Calculated properties

Cs3RbSb2F10 (Amm2) | HSE | calculated band gap 6.09 eV